orthorhombic Ca2AgPb in Amm2, orthorhombic
functional: DFT (PBEsol)
density of electronic states g(E) within roughly 0.2 eV on either side of the Fermi level: 0.466 states/eV per atom
average vF: 4.371 10⁵ m/s

8H-ZnS in P6_3mc, hexagonal, (0001) in-plane biaxial strain of -0.8%
functional: DFT (r2SCAN)
harmonic mean of the directional hole effective masses: 0.466 m_e
energy difference ΔE with respect to the unstrained lattice: 1.314 meV per atom
average in-plane stress (σxx + σyy)/2 (tensile > 0): -1.265 GPa
experiment: unstrained ZnS (phase not stated): hole mass 0.57 m_e (average weighted mass)

omega-Ti
functional: DFT (r2SCAN)
remark: doubtful: it includes the strain energy of another functional's geometry
total energy relative to the hexagonal close-packed (A3) phase: -16.18 meV per atom

rhombohedral In3V2As3 in R32, rhombohedral
functional: DFT (PBEsol)
mean atomic volume: 19.2 A^3/atom